Calculated properties

crystal & symmetry & theory & remark & result \\
\hline
KPbVO4 & Pnma & hybrid DFT (HSE06) & - & computed least direct gap 4.56 eV; computed band gap with spin-orbit coupling 4.32 eV; computed least direct gap with spin-orbit coupling 4.34 eV \\
Ag2MoTe4O12 & C2/c & hybrid DFT (HSE06) & - & computed least direct gap 3.37 eV; computed band gap with spin-orbit coupling 3.31 eV; computed least direct gap with spin-orbit coupling 3.33 eV \\
NaTbSe2 & R-3m & r²SCAN+rVV10 & 4f levels left out & computed least direct gap 3.07 eV \\
BaCaP4O12 & P21/c & hybrid DFT (HSE06) & - & computed least direct gap 7.60 eV; computed band gap with spin-orbit coupling 7.57 eV \\